With RPBE//r2SCAN+rVV10, we obtain for the reaction N-W(NtBu)2(NMe2)* + NH3 → N-W(NtBu)2(NH2)* + HNMe2 (co-reactant's ligand exchange; following N-H* + W(NtBu)2(NMe2)2 → N-W(NtBu)2(NMe2)* + HNMe2; the grafted W is bonded to one NH of the surface) on β-Si3N4(0001) bearing 6.0 NH2 groups and 6.0 NH groups per nm² (1.50 nm² simulation cell) (remark: r2SCAN+rVV10 missed its lab check on barriers) an activation barrier (from the adsorbed state) of 0.94 eV, a transition-state energy (relative to the separated reactants) of 1.37 eV, a reverse barrier (from the adsorbed products) of 0.61 eV and an overall barrier (largest rise from any state to a later one, desorption included) of 1.37 eV.